Calculated properties

Within r2SCAN+rVV10, the etch step (*Ge)SiH3 + HF(g) + H2O(g) → *GeH + H2O(g) + SiH3F(g) (HF breaking the last Si-Ge back bond, with H2O as the proton's relay) on H/Ge(111) at a coverage of one H on every top-layer Ge atom (1.25 nm² supercell) (remark: its k-points omit Γ, so the gap may be too wide) is found to have a calculated HOMO–LUMO gap of the thin slab before the step, including surface states of 1.49 eV and a calculated post-step slab gap (thin slab, incl. surface states, free of gaseous products) of 1.49 eV.